Computed values

orthorhombic germanium diphosphide [#26], temperature: 300, bands: hse06, carriers: holes, doping: 19 / strained cells' levels (r²SCAN, without spin-orbit coupling) / hole deformation potential Ξh 2.4 eV
inverse perovskite Sr3SbN, temperature: 300, bands: hse06, carriers: holes, doping: 19 / strained cells' levels (r²SCAN, without spin-orbit coupling) / hole deformation potential Ξh 2.8 eV
spinel zinc gallate [#227], temperature: 300, bands: hse06, carriers: holes, doping: 19 / strained cells' levels (r²SCAN, without spin-orbit coupling) / hole deformation potential Ξh 0.8 eV
rhombohedral LiRhS2 [#166], temperature: 300, bands: hse06, carriers: holes, doping: 19 / strained cells' levels (r²SCAN, without spin-orbit coupling) / hole deformation potential Ξh 0.6 eV